Simulation summary

HSE06 predicts that the (110) surface of Ag2Cu3Al8 (Cmmm) (6.8 Å film) (remark: doubtful) has a DOS near EF (about ±0.2 eV) of 0.308 states/eV per atom.
r2SCAN predicts that the (100) surface plane of Bi2Sc2La2P (I4/mmm, #139) (4.8 Å thick) has a DOS near EF (about ±0.2 eV) of 1.218 states/eV per atom.
PBEsol predicts that Mo3W2Nb4 (P-3m1, #164) has a DOS near EF (about ±0.2 eV) of 0.509 states/eV per atom, a Hill-averaged shear modulus GH of 97.86 GPa, a Young's modulus E in the Hill approximation of 258.9 GPa, an elastic modulus C11 of 367.4 GPa, an elastic modulus C12 of 177.3 GPa and an elastic modulus C13 of 188.1 GPa.
r2SCAN predicts that the (001) surface plane of Pt3Co4 (I4/mmm, #139) (12.5 Å thick) has a DOS near EF (about ±0.2 eV) of 0.946 states/eV per atom, a spin polarization near EF of -67.26 % and a largest single-site spin moment (m_max) of 2.122 Bohr magnetons.